Computed values

[transition-state theory on HSE06-D3(BJ)//r2SCAN+rVV10] Si(110) with a single hydrogen atom chemisorbed on each first-layer silicon atom, etch step (*Si)(*SiH)2SiH + MeOH(g) → (*Si)(*SiH)2Si(OCH3) + H2(g) (MeOH replacing H), 1.25 nm² cell (remark: r2SCAN+rVV10 missed its lab check on barriers): log10 of the forward rate per vacant site (s⁻¹) from the gas at a reactant partial pressure of 1 Torr and 25 °C = -20.5, log10 of the forward rate per vacant site (s⁻¹) from the gas at a reactant partial pressure of 1 Torr and 250 °C = -10.9, log10 of the forward rate per vacant site (s⁻¹) from the gas at a reactant partial pressure of 1 Torr and 600 °C = -5.6, log₁₀[k(25 °C)/s⁻¹] for reaction from the adsorbed complex = -13.5, log₁₀[k(250 °C)/s⁻¹] for reaction from the adsorbed complex = -2.8
[transition-state theory on RPBE//r2SCAN+rVV10] amorphous SiO2 with 4.1 OH per nm², etch step (*O)SiF3 + SF4(g) → *OSF3 + SiF4(g) (SF4 breaking the last Si-O back bond; once the site has reacted with 2 HF), at the Si that starts bonded to F at 1.56, F at 1.57, F at 1.57 and O at 1.60 Å, whose 1.60 Å bond breaks, 1.45 nm² cell (remark: r2SCAN+rVV10 missed its lab check on barriers; one patch of a glass that a learned potential made; one site of one small amorphous model; the products lie above the transition state; the surface is metastable, as it has a lower form): log10 of the forward rate per vacant site (s⁻¹) from the gas at a reactant partial pressure of 1 Torr and 25 °C = -19.2, log10 of the forward rate per vacant site (s⁻¹) from the gas at a reactant partial pressure of 1 Torr and 250 °C = -10.9, log10 of the forward rate per vacant site (s⁻¹) from the gas at a reactant partial pressure of 1 Torr and 600 °C = -6.3